Formula, Space group, System, Theory, Remark, Electron work function [eV], measured
TaNbC(11-20) surface, P3m1, 4.7 Å film, r²SCAN, -, 3.46, -
Co3Al8(100) surface, C2/m, 12.1 Å film, PBEsol, -, 4.08, -
ordered PtGe0.5Si0.5(100) surface, Pmn2_1, 5.4 Å film, PBE, -, 4.67, -
PdTeSe(010) surface, P2_1/c, 12.8 Å film, r²SCAN, -, 4.94, -
ordered RuGe0.5Si0.5(100) surface, P2_1, 14.3 Å film, PBEsol, -, 4.66, -
Ta3Ge5Si, C2, "(001) surface, 6.8 Å film", PBE, -, 4.33, -
LiMg2(10-10) surface, P-3m1, 10.9 Å film, PBE, -, 2.96, -
TiVO4(010) surface, Cmmm, 9.9 Å film, vdW-DF2, -, 5.77, -
NbWS4, -, ultrathin sheet, PBEsol, -, 5.92, -
GeSb2Se2Te2(10-11) surface, R-3m, 3.5 Å film, r2SCAN+rVV10, -, 4.89, -
NiCuAl2, P4/mmm, "(110) surface, 8.3 Å film", revPBE, -, 4.60, -
C54 TiSi2, Fddd, "(100) surface, 7.2 Å film", PBE, -, 3.89, TiSi2 (Fddd): work function 3.95 eV
MoNi, -, "(110) film, about 11 Å thick ({100} on the underlying cubic axes), with Pt for the outermost Ni", PBE, -, 4.71, -
orthorhombic perovskite CaRuO3(100) surface, -, 5.5 Å film, PBEsol, -, 4.63, -
TaC, -, "(11-20) film, about 8 Å thick, with V for the outermost Ta", PBEsol, -, 4.07, -
Hf2TiN3(001) surface, Immm, 9.4 Å film, PBEsol, -, 3.47, -
hcp Zr(11-20) surface, -, 4.8 Å film, PBE, -, 3.24, "Zr (hcp, P63/mmc): work function 4.1 eV (298.15 K)"
RhCo(11-20) surface, R-3m, 5.2 Å film, PBE, -, 4.51, -
RuNiAl2(110) surface, P4/mmm, 12.6 Å film, PBEsol, -, 4.87, -
Ti2CSi(100) surface, P2_1/m, 9.3 Å film, AM05, -, 3.24, -
MoSSe, P63mc, "sheet, 4 layers", r²SCAN, doubtful, 3.67, -
Fe3PtNi2(100) surface, Cmmm, 3.7 Å film, LDA, -, 4.66, -
TaWMoP3(11-20) surface, P3m1, 6.5 Å film, r²SCAN, -, 4.43, -
HfNbC2(11-20) surface, P-6m2, 9.6 Å film, PBEsol, -, 3.76, -
Nb3VC2(11-20) surface, P3m1, 4.6 Å film, r²SCAN, -, 3.35, -
FeB4(010) surface, Pnnm, 5.3 Å film, LDA, doubtful, 6.16, -
In2GaTe3(100) surface, Immm, 6.5 Å film, r²SCAN, -, 4.71, -
MnZnS2, -, "(110) film, about 7 Å thick ({100} on the underlying cubic axes)", r²SCAN, -, 3.98, -
hexagonal WSi2, P6222, "(0001) surface, 8.9 Å film", r²SCAN, -, 4.21, WSi2 (I4/mmm): work function 4.62 eV
HfZrCN(110) surface, P4/mmm, 6.9 Å film, PBEsol, -, 2.99, -
ordered Sn0.5Ge0.5Se2, C2/m, "ultrathin sheet, 2 layers", LDA, -, 5.92, -
Hf2Pd, -, "(100) film, about 8 Å thick", PBE, -, 3.18, -